First-principles data

| formula | theory | remark | per-path rate constant for interlayer hopping down the step at 25 °C [s⁻¹] | per-path rate constant for interlayer hopping down the step at 100 °C [s⁻¹] | per-path rate constant for interlayer hopping down the step at 250 °C [s⁻¹] | per-path rate constant for interlayer hopping down the step at 400 °C [s⁻¹] |
|---|---|---|---|---|---|---|
| Ag monomer at a close-packed step on Ta(110) | transition-state theory on PBEsol | the same calculation in r2SCAN+rVV10 missed its lab check on barriers; the search for paths was incomplete | 2400 | 130000 | 1.3e+07 | 1.7e+08 |
| Mo monomer at a close-packed step on Nb(110) | transition-state theory on PBEsol | the same calculation in r2SCAN+rVV10 missed its lab check on barriers; the adatom is metastable, as it's lower once it enters or rearranges the surface | 3.9e-16 | 1.5e-10 | 0.00033 | 1.1 |
| isolated Pd adatom at the A-type step (square microfacet) of Ti(0001) | transition-state theory on r2SCAN+rVV10 with PBEsol's prefactor | this method missed its lab check on barriers | 2.3e-07 | 0.0015 | 32 | 8200 |
| isolated Ti adatom at the A-type step (square microfacet) of Mg(0001) | transition-state theory on PBEsol with r2SCAN+rVV10's prefactor | the same calculation in r2SCAN+rVV10 missed its lab check on barriers; the adatom is metastable, as it's lower once it enters or rearranges the surface | 170 | 19000 | 4.2e+06 | 8.3e+07 |
| single Rh atom adsorbed at the B step edge (triangular microfacet) of Hf(0001) | transition-state theory on RPBE with PBEsol's prefactor | the same calculation in r2SCAN+rVV10 missed its lab check on barriers; the program warned about an electronic state | 7.6e-15 | 1.6e-09 | 0.0020 | 4.7 |
| a single Ag adatom at a B step (with a triangular microfacet) of Os(0001) | transition-state theory on RPBE with r2SCAN+rVV10's prefactor | the same calculation in r2SCAN+rVV10 missed its lab check on barriers | 1.4e+06 | 2.2e+07 | 5e+08 | 2.8e+09 |
| single Sb atom adsorbed at the B step edge (triangular microfacet) of Au(111) | transition-state theory on r2SCAN+rVV10 | this method missed its lab check on barriers | 3.5 | 870 | 460000 | 1.5e+07 |
| a single Pd adatom at a close-packed step of V(110) | transition-state theory on r2SCAN+rVV10 with PBEsol's prefactor | this method missed its lab check on barriers | 8.4e-12 | 4.1e-07 | 0.092 | 85 |
| isolated W adatom at the A-type step (square microfacet) of Cu(111) | transition-state theory on RPBE with r2SCAN+rVV10's prefactor | the same calculation in r2SCAN+rVV10 missed its lab check on barriers; the adatom is metastable, as it's lower once it enters or rearranges the surface | 0.98 | 280 | 180000 | 6.4e+06 |
| a single Ir adatom at an A step (with a square microfacet) of Pd(111) | transition-state theory on RPBE with PBEsol's prefactor | the same calculation in r2SCAN+rVV10 missed its lab check on barriers; the adatom is metastable, as it's lower once it enters or rearranges the surface; functionals disagree on its spin; the slab's magnetism may be an artefact | 7.5 | 1500 | 620000 | 1.7e+07 |
| isolated Ru adatom at the A-type step (square microfacet) of Re(0001) | transition-state theory on PBEsol with r2SCAN+rVV10's prefactor | the same calculation in r2SCAN+rVV10 missed its lab check on barriers | 8.5e-08 | 0.00078 | 25 | 8100 |
| single Pd atom adsorbed at the B step edge (triangular microfacet) of Ag(111) | transition-state theory on PBEsol with r2SCAN+rVV10's prefactor | the same calculation in r2SCAN+rVV10 missed its lab check on barriers | 1.5 | 370 | 200000 | 6.7e+06 |